Formula & Space group & Method & Calculated band gap [eV] \\
\hline
Rb2SiTe3 & C2/m, monoclinic & hybrid DFT (HSE06) & 1.55 \\
Hf2N2Te & Immm & hybrid DFT (HSE06) & 1.54 \\
CdCu2SiTe2Se2 & Fmm2, orthorhombic & hybrid DFT (HSE06) & 1.18 \\
In3SbS2 & Pmn2_1, orthorhombic & hybrid DFT (HSE06) & 0.00 \\